Simulation summary

PdSe$_2$F (space group C222$_1$, #20), +3% axial strain along [100] at fixed cross-section; PBEsol; calculated band gap 0.00 eV
RbAlS$_2$ (space group Ama2, #40); HSE06; calculated band gap 4.18 eV
MgHgS2 (space group R-3m); r2SCAN; calculated band gap 1.93 eV
Ca$_2$PbBr$_6$ (space group C2/m, #12), (001) plane strained biaxially by -1.2%; RS-DDH+SOC; calculated band gap 4.60 eV
scandium disilicide (space group I4$_1$/amd, #141); HSE06; calculated band gap 0.00 eV
Fr$_2$AsCl$_5$ (space group I4mm, #107), (001) plane strained biaxially by +0.75%; HSE06; calculated band gap 4.24 eV
MgZn3Se4 (space group Pm); HSE06; calculated band gap 2.57 eV
Nb2O5 (space group C2/m), -0.8% uniaxial strain along [100]; HSE06; calculated band gap 3.99 eV [experimental value: unstrained Nb2O5 (phase not stated): band gap = 3.48 eV]
HfTi$_2$GeO$_8$ (space group Cmmm, #65); HSE06; calculated band gap 3.48 eV
MgCd$_3$Te$_4$ (space group P3m1, #156); HSE06; calculated band gap 1.84 eV
CsCl-type LiPd; r2SCAN; calculated band gap 0.00 eV
AgAuIn$_2$Bi$_2$ (space group F222, #22); HSE06 (remark: doubtful: it relaxed to a cell whose proportions differ from the given one's by over 8%); calculated band gap 0.00 eV